Calculated properties

* ReOs₃Si₄ (R3): r2SCAN meta-GGA shear modulus 81 GPa, elastic modulus 219 GPa
* Zr₄ON (P-3m1): r2SCAN meta-GGA shear modulus 95 GPa, elastic modulus 241 GPa
* CuMn2O6 (P-31m): r2SCAN+U shear modulus 76 GPa, elastic modulus 198 GPa
* Mg₂AlCr₃S₈ (R-3m): r2SCAN meta-GGA shear modulus 37 GPa, elastic modulus 98 GPa